DFT results

crystal  symmetry  functional  heat of formation [eV per atom]
Ca<sub>6</sub>MgNi<sub>2</sub>  #71  r²SCAN  0.0